Calculations on an O atom (bonded to 1 In and 2 Ga; 3.20 Å from the defect) at interstitial H (charge +1; as a hydroxyl; nearest metals Zn at 2.2 Å, Ga at 2.4 Å, In at 2.7 Å, Ga at 2.8 Å and In at 2.9 Å) in InGaZnO4 in the amorphous state with r2SCAN (remark: such values missed their lab check; a learned potential made the glass) yield a quadrupole coupling C_Q of ¹⁷O of 5.21 MHz and a field-gradient asymmetry η of 0.70.